First-principles data

Crystal, System, Method, Remark, ⁷⁵As isotropic hfcc [MHz], ⁷⁵As anisotropic hyperfine constant b (A∥ = a + 2b) [MHz]
cubic gallium arsenide, "gallium-on-arsenic antisite, charge -1, spin 1/2, about C3v symmetry, nucleus: As with 4 Ga at 2.45 to 2.46 Å, 4.1 Å from the atom with the most spin, mean of 3 alike", DD-PBE0 on HSE06 geometries, the isotropic part lacks core polarization, 31.7, 16.1